{"compound": "m-HfO₂", "system": "substitutional scandium impurity at the hafnium site adjacent to a substitutional scandium impurity at the hafnium site, charge 0, atom: O with 1 O at 1.49 Å, 1 Sc at 2.10 Å and 1 Hf at 2.23 Å, 2.1 Å from the defect", "method": "PBEsol ΔSCF on r²SCAN geometries", "remark": "such values missed their lab check; less sure, as charge may have moved towards the hole", "core-level O 1s binding-energy shift (relative to the same site in the perfect crystal) [eV]": 2.27, "core-level O 1s binding-energy shift (relative to the mean over O's sites in the perfect crystal) [eV]": 2.04}
{"compound": "S vacancy with added H near the interface of amorphous Al₂O₃ on monolayer MoS₂", "system": "1.5 Å from interface 1 in monolayer MoS₂", "method": "HISS", "remark": "one site in one model; one charge is only metastable; the same calculation in HSE06 missed its lab check", "transition level above valence band of monolayer MoS2 (-1/-2) [eV]": 2.54}
{"compound": "GaSb", "space_group": "No. 216", "system": "O_Sb at the Sb core of the 30° Shockley partial dislocation, Burgers vector 1/6⟨112⟩, line along ⟨110⟩, glide plane (111), core structure: glide set, with its core atoms paired along the line, one defect per 17.3 Å of line", "method": "HSE06 on r²SCAN geometries", "remark": "not checked against measurements; an electronic state is unsure", "most stable charge state (at the core, Fermi level at mid-gap) [e]": -1, "most stable charge state (in the bulk, Fermi level at mid-gap) [e]": -1, "transition level above the bulk valence band (+1/-1, in the bulk) [eV]": 0.39}
{"compound": "gas-phase ligand exchange Ir(Me-amd)(CO)2 + SiH2Cl2 → IrCl(CO)2 + SiH2ClN(C(CH3)(NCH3))(CH3)", "system": "Me-amd: N,N'-dimethylacetamidinate", "method": "r²SCAN-D4//ωB97X-D3(BJ)", "remark": "not checked against measurements; the saddle lies below the separated products", "activation enthalpy at 298 K (from separated reactants, singlet path) [kJ/mol]": 46.8}
{"compound": "HfZrO4", "space_group": "Pc", "system": "interstitial N, net spin 0 μB at charge +3 and 1 μB at charge +2, in a metastable form at charge +2", "method": "HISS", "remark": "this method missed its lab check", "transition level above valence band (+3/+2) [eV]": 2.15, "transition level below conduction band (+3/+2) [eV]": 4.35}
{"compound": "beta-Ga2O3", "space_group": "C2/m", "system": "Ti on Ga's site next to Zn on Ga's site, charge +1, spin 1/2, on the Ga site with 4 O at a mean 1.84 Å and the Ga site with 6 O at a mean 2.00 Å, about C1 symmetry, nucleus: O with 3 Ga at 1.87 to 2.01 Å, 2.43 Å from the atom with the most spin", "method": "HSE06", "principal ¹⁷O hyperfine value (smallest in size) [MHz]": -10.6, "principal ¹⁷O hyperfine value (middle in size) [MHz]": -10.7, "principal ¹⁷O hyperfine value (largest in size) [MHz]": -121, "core-polarization part of the isotropic ¹⁷O hyperfine coupling [MHz]": 31.5}
{"compound": "oxidation of the Si–Si bond in the silicon cluster model SiH(SiH₃)(OH)-SiH₃ by ClO⁻ in aqueous solution", "system": "3 additional explicit waters, etchant concentration 1 mol L⁻¹, via a stepwise oxidation mechanism, not the lowest route located", "method": "r²SCAN-D4/SMD//B3LYP-D4", "remark": "this method missed its lab check; only the oxidant's O transfer was searched, and its Cl transfer may be much faster", "Gibbs energy barrier at 25 °C (largest rise from the reactants or any minimum reached first) [kJ/mol]": 34.7}
{"compound": "CuCl + GeH₄ → CuH(GeH₃)Cl (gas phase, oxidative addition)", "method": "PW6B95-D3(BJ)//ωB97X-D3(BJ)", "remark": "the same calculation in ωB97M-V missed its lab check on activation energies", "activation enthalpy at 298 K (from separated reactants, triplet path) [kJ/mol]": 237.9}